1. tetragonal PbAgNi₂ (#123): EAM (force field) (remark: doubtful: it relaxed to a cell whose proportions differ from the given one's by over 8%) bulk modulus 105 GPa